PBEsol run on Ag2HgSiSe4 (Pmn21) (remark: doubtful: the gap is so narrow that the bands may be crossed or inverted) finished: calculated energy gap = 0.02 eV
QSGW run on Ga3BP4 (No. 115), biaxially strained by +2.25% in the (001) plane finished: calculated energy gap = 1.68 eV